Computed values

| Compound | Symmetry | System | Theory | Result |
|---|---|---|---|---|
| NbMnAl | P6$_3$/mmc | - | PBEsol | G$_{Hill}$ 62.97 GPa; Young's modulus (Voigt–Reuss–Hill average) 165.8 GPa; C$_{11}$ 257.1 GPa; C$_{12}$ 122.4 GPa; C$_{13}$ 78.69 GPa; C$_{33}$ 282.7 GPa |
| Mn$_4$Pt$_5$ | I4/mmm | - | PET-OMat-S (machine-learned potential) | G$_{Hill}$ 52.21 GPa; Young's modulus (Voigt–Reuss–Hill average) 139.7 GPa; C$_{11}$ 202.8 GPa; C$_{12}$ 111.7 GPa; C$_{13}$ 116.0 GPa; C$_{33}$ 199.4 GPa |
| ordered Ga$_{0.5}$Al$_{0.5}$Se | P-6m2 | using the GaAlTe$_2$ cell parameters | r2SCAN+D3(BJ) | G$_{Hill}$ 8.69 GPa; Young's modulus (Voigt–Reuss–Hill average) 17.88 GPa; C$_{11}$ 48.91 GPa; C$_{12}$ 8.08 GPa; C$_{13}$ -3.73 GPa |
| Sr2CoH5 | I4mm | on the lattice of Sr2IrH5 | PBEsol | G$_{Hill}$ 25.70 GPa; Young's modulus (Voigt–Reuss–Hill average) 61.10 GPa; C$_{11}$ 64.46 GPa; C$_{12}$ 26.04 GPa; C$_{13}$ 8.71 GPa |
| MnFe$_2$Pt$_2$Pd | P4/mmm | - | PET-OMat-S (machine-learned potential) | G$_{Hill}$ 69.76 GPa; Young's modulus (Voigt–Reuss–Hill average) 183.1 GPa; C$_{11}$ 271.4 GPa; C$_{12}$ 71.20 GPa; C$_{13}$ 136.7 GPa; C$_{33}$ 236.8 GPa |
| Mg$_2$Cd$_3$Se$_4$Te | Imm2 | - | MACE-MPA-0 (machine-learned potential) | G$_{Hill}$ 14.12 GPa; Young's modulus (Voigt–Reuss–Hill average) 37.86 GPa; Hill-averaged Poisson ratio 0.341; aggregate compressional wave velocity V$_P$ 3.588 km/s; transverse sound velocity v$_t$ of the polycrystalline aggregate 1.762 km/s; θ$_D$^el 189.0 K |
| Ni$_3$PtAu$_2$Cu$_9$ | Cm | - | PET-OMat-S (machine-learned potential) | G$_{Hill}$ 53.09 GPa; Young's modulus (Voigt–Reuss–Hill average) 143.2 GPa; Hill-averaged Poisson ratio 0.348; aggregate compressional wave velocity V$_P$ 4.462 km/s; transverse sound velocity v$_t$ of the polycrystalline aggregate 2.154 km/s; θ$_D$^el 307.1 K |
| RbSbF$_4$ | C2 | - | SevenNet-0 (machine-learned potential) | G$_{Hill}$ 5.60 GPa; Young's modulus (Voigt–Reuss–Hill average) 14.59 GPa; Hill-averaged Poisson ratio 0.303; aggregate compressional wave velocity V$_P$ 2.303 km/s; transverse sound velocity v$_t$ of the polycrystalline aggregate 1.224 km/s; θ$_D$^el 147.7 K |
| Rh4Co2In2BC | I4/mmm | - | PET-OMat-S (machine-learned potential) | G$_{Hill}$ 83.53 GPa; Young's modulus (Voigt–Reuss–Hill average) 218.7 GPa; C$_{11}$ 302.0 GPa; C$_{12}$ 173.1 GPa; C$_{13}$ 118.6 GPa; C$_{33}$ 299.0 GPa |
| Ba2AlSbO6 | Fm-3m | - | PBEsol | G$_{Hill}$ 103.4 GPa; Young's modulus (Voigt–Reuss–Hill average) 255.8 GPa; C$_{11}$ 255.6 GPa; C$_{12}$ 115.4 GPa; C$_{44}$ 134.1 GPa; Hill-averaged Poisson ratio 0.237 |
| AgCu$_8$ | C2/m | - | EAM (force field) | G$_{Hill}$ 22.22 GPa; Young's modulus (Voigt–Reuss–Hill average) 62.59 GPa; E − E(I4/mmm) 9.69 meV atom⁻¹; Hill-averaged Poisson ratio 0.408; aggregate compressional wave velocity V$_P$ 3.979 km/s; transverse sound velocity v$_t$ of the polycrystalline aggregate 1.567 km/s |
| triple perovskite Ba$_3$CoNb$_2$O$_9$ | - | - | PET-OMat-S (machine-learned potential) | G$_{Hill}$ 62.02 GPa; Young's modulus (Voigt–Reuss–Hill average) 160.2 GPa; C$_{11}$ 224.7 GPa; C$_{12}$ 84.91 GPa; C$_{13}$ 72.15 GPa; C$_{33}$ 242.1 GPa |
| BeHg3S2Te2 | R3m | - | MACE-MPA-0 (machine-learned potential) | G$_{Hill}$ 14.29 GPa; Young's modulus (Voigt–Reuss–Hill average) 38.85 GPa; C$_{11}$ 63.23 GPa; C$_{12}$ 32.46 GPa; C$_{13}$ 33.19 GPa; C$_{33}$ 96.32 GPa |
| NbV$_5$ | P-3m1 | - | MACE-MPA-0 (machine-learned potential) | G$_{Hill}$ 22.96 GPa; Young's modulus (Voigt–Reuss–Hill average) 65.96 GPa; C$_{11}$ 210.2 GPa; C$_{12}$ 168.7 GPa; C$_{13}$ 155.4 GPa; C$_{33}$ 189.8 GPa |
| ordered Zn$_{0.375}$Hg$_{0.625}$S | Pm | - | PET-OMAD-S (machine-learned potential) | G$_{Hill}$ 20.84 GPa; Young's modulus (Voigt–Reuss–Hill average) 56.42 GPa; Hill-averaged Poisson ratio 0.353; aggregate compressional wave velocity V$_P$ 3.724 km/s; transverse sound velocity v$_t$ of the polycrystalline aggregate 1.774 km/s; θ$_D$^el 209.5 K |
| BaPd2Zn5 | Immm | - | PET-OMat-S (machine-learned potential) | G$_{Hill}$ 18.04 GPa; Young's modulus (Voigt–Reuss–Hill average) 46.34 GPa; Hill-averaged Poisson ratio 0.285; aggregate compressional wave velocity V$_P$ 2.953 km/s; transverse sound velocity v$_t$ of the polycrystalline aggregate 1.620 km/s; θ$_D$^el 196.6 K |